Computed values

compound; symmetry; functional; E_ads(NH3, molecular) (MLIP energies and geometries) [eV]
SrCuGe(10-12); P6_3/mmc, no. 194; PET-MAD; -0.66